Simulation summary

Formula & Symmetry & Functional & Cell parameter a [Å] & b-axis length [Å] & Lattice parameter c [Å] & Theoretical density [g/cm3] & Average distance from each atom to its closest neighbor [Å] & Cell angle beta (conventional cell) [degrees] \\
\hline
La2AgP2O & C2/m & HSE06 hybrid DFT & 15.21 & 4.341 & 10.16 & 6.091 & 2.398 & 131.1 \\